1. reaction hfac* + O* → CF3C(O)CC(CF3)O* + OH* on Rh(111), hfac: hexafluoroacetylacetonate: optB88-vdW//rev-vdW-DF2 (remark: not checked against measurements) reaction energy (each species adsorbed separately) 0.48 eV
2. methylated a-SiO2 representing SiOCH, with surface densities of 2.8 nm⁻² for Si-CH3 and 1.4 nm⁻² for OH, reaction [C4H12NSi]* + RuCpEt(CO)2 → [C4H12NSi]Ru(C5H5)Et(CO)* + CO (RuCpEt(CO)2 = dicarbonyl(cyclopentadienyl)(ethyl)ruthenium) at a full inhibitor layer of bis(dimethylamino)dimethylsilane (bound by SiMe2(NMe2)2 + H* → SiC4H12N* + C2H7N; 0.7 per nm²), 1.45 nm² surface unit cell: rev-vdW-DF2//r2SCAN+rVV10 (remark: not checked against measurements; one patch of a glass that a learned potential made; the slab may have a lower form) reaction energy (from the separated reactants to the adsorbed products) 1.31 eV, reaction energy (from the separated reactants to the separated products) 1.31 eV
3. the reaction MoO2(HBr)NBr* → MoO2NBr* + HBr* on Mo/N-terminated β-Mo2N(001): r2SCAN+rVV10//rev-vdW-DF2 (remark: this method puts whole depositions too far uphill) reaction energy (each species adsorbed separately) -0.29 eV
4. SiCl2CH3* dissociation to CH3* and SiCl2* on the Si termination of ZrSi2(021) (c < a < b setting): RPBE//rev-vdW-DF2 (remark: not checked against measurements) reaction energy (each species adsorbed separately) -0.22 eV